Calculated properties

With r2SCAN, we obtain for cleavage along the (100) plane of BP in F4̄3m (cleaved between atomic layers 1.13 Å apart, one surface P-terminated and the other B-terminated) (remark: may depend on the slab's thickness) a max. atomic magnetic moment (rigid cleavage, fully separated) of 0.56 μ_B.

With r2SCAN, we obtain for a free-standing (0001) slab, 2.32 nm thick, of VSi₂ in P6₂22 (thickness of 11 atomic planes) (remark: magnetic here, unlike the bulk, perhaps spuriously) a highest atom-resolved magnetic moment of 1.39 μ_B, a minimum atomic magnetic moment m_min (negative when opposite to the largest moment) of -0.02 μ_B and a sum of local magnetic moments per 33-atom cell of 4.57 μ_B.

Calculations on a free-standing (112̄0) slab, 0.65 nm thick, of MoP in P6̄m2 (4 atomic layers thick, top surface covered by an ordered oxygen overlayer at 5.6 atoms nm⁻²) with r2SCAN (remark: a lower magnetic state may have been missed; magnetic here, unlike the bulk, perhaps spuriously; functionals differ widely on its moments; another spin state competes) yield a highest atom-resolved magnetic moment of 0.19 μ_B, a minimum atomic magnetic moment m_min (negative when opposite to the largest moment) of -0.02 μ_B and a sum of local magnetic moments per 9-atom cell of 0.25 μ_B.

Calculations on an isolated [001] wire in vacuum, 1.06 nm in diameter, of TiSi in Pnma (30 atoms per unit cell, composition Ti₁₅Si₁₅) with RPBE on rescaled r2SCAN geometries yield a highest atom-resolved magnetic moment of 0.62 μ_B, a minimum atomic magnetic moment m_min (negative when opposite to the largest moment) of -0.02 μ_B and a sum of local magnetic moments per 30-atom cell of 1.71 μ_B.